Calculated properties

formula; symmetry; case; theory; remark; result
MnAl3Ge; Pmm2; -; r2SCAN meta-GGA; -; formation enthalpy -0.07 eV/atom
YPSe3; Pna21; -; r²SCAN+rVV10; -; formation enthalpy -1.08 eV/atom
Fe3Ni; P4/mmm; -; r2SCAN meta-GGA; -; net spin moment 2.32 μB/atom
LaHfO; P-3; -; r2SCAN meta-GGA; -; V/N 19.2 Å^3/atom
Ta3MoNi8Ga4; Pm-3m; -; r2SCAN meta-GGA; -; B_0 216 GPa
Mn11As4Te5; Cmme; (001) face; r²SCAN+rVV10; -; VBM depth below vacuum 5.08 eV
YGeO3; P-1; -; r2SCAN meta-GGA; -; formation enthalpy -2.80 eV/atom
Fe3Pd; Pm-3n; -; r2SCAN meta-GGA; -; calculated band gap 0.00 eV
Hf2SnO6; P-3m1; -; r²SCAN+rVV10; -; V/N 12.2 Å^3/atom
Ti4Si; Ibam; -; r2SCAN meta-GGA; the magnetic order is undecided; net spin moment 0.00 μB/atom
Y3ZrP4; R-3m; -; the RPA on formation and cohesion (on r²SCAN's orbitals); -; cohesive energy E_coh from ACFDT-RPA 5.77 eV/atom
VOF; P2/m; -; r²SCAN+U; -; "rigidity modulus 74 GPa; tensile modulus 195 GPa"